a-SiO2 (4.1 OH/nm²), Sb atom (in C2H6NSb; bonded to N, and to 2 O of the surface) of the adsorbed product of the step O-H* + O-Sb(NMe2)2* → (O)2Sb(NMe2)* + HNMe2 (earlier: Sb(NMe2)3 binds at O-H and loses NMe2 as HNMe2), coverage 0.69 per nm²
functional: r2SCAN on r2SCAN+rVV10 geometries
remark: one small patch, and a learned potential made the glass; the surface is metastable, as it has a lower form; the product may have lower forms
Bader charge of Sb (ground state): 1.89 e

HfO2:Y,Ta (6.25 and 6.25 cat%, respectively) in the monoclinic P21/c phase, clamped to the polar phase's (001) plane at -2% biaxial strain, in its own lowest orientation, one quasi-random Hf28Y2Ta2O64 cell
functional: HSE06 on r2SCAN+rVV10 geometries
remark: not checked against measurements
energy relative to the polar Pca21 film: -48.7 meV per formula unit

In2O3 with an amorphous structure, O atom (bonded to 3 In; 3.75 Å from the defect) at an O vacancy (charge +2; the missing O was bonded to 4 In; nearest metals In at 2.1 Å, In at 2.1 Å, In at 2.6 Å, In at 3.0 Å and In at 3.5 Å)
functional: r2SCAN meta-GGA
remark: not checked against measurements; a learned potential made the glass; without the cell's charged background, about 0.2 eV higher per unit of positive charge; with the core hole its sign may differ
initial-state O 1s binding-energy shift (relative to its element's mean in the defect-free film): 0.14 eV
initial-state O 1s binding-energy shift (relative to the same atom without the defect): 0.24 eV

H loss from adsorbed (CH3)3CNH2 to give CH3C(CH2)(CH3)NH2* and H* on Ir(111) after preadsorption of 1.9 C5H5 per nm², 1.61 nm² cell
functional: r2SCAN+rVV10//rev-vdW-DF2
remark: the same calculation in rev-vdW-DF2 missed its lab check on clean surfaces' barriers; the layer has a lower arrangement that the search missed
activation barrier from the adsorbed reactant: 0.80 eV

near-interfacial V_O defect with one H atom added, a-HfO2 on a-Al2O3, 1.9 Å into the amorphous HfO2 from interface 1
functional: HSE06 hybrid DFT
remark: one site in one model; this method missed its lab check
transition level above valence band of amorphous HfO2 (+1/-1): 4.30 eV

otherwise clean 2×1-reconstructed Ge(001) under an in-plane strain of −3.0%, reaction PH2* → PH* + H* (decomposition of an adsorbed fragment; the group's H moves to a surface Ge atom that is two bonds from its site, and its P atom bonds to a surface Ge atom that is two bonds from its site) at the two atoms of one dimer (Ge-PH2 and Ge-H), 2.41 nm² cell
functional: r2SCAN+rVV10
zero-point correction to the activation barrier: -0.13 eV
zero-point correction to the reaction energy: -0.02 eV

gas-phase ion-pair formation e⁻ + NbF4(NHtBu) → NbF4⁻ + NHtBu⁺ (rearranged) + e⁻
functional: PBE0-D3(BJ)//ωB97X-D3(BJ)
remark: not checked against measurements
thermochemical threshold energy at 0 K: 6.81 eV

YF3(010) with one added YF3 unit, reaction Y* + 3 F* + Hhfac(g) → YF2(hfac)(g) + HF(g) at the added Y atom (originally bonded to 6 F), 1.66 nm² cell
functional: r2SCAN+rVV10
remark: this method missed its lab check on which materials etch
overall reaction energy per atom removed: 2.68 eV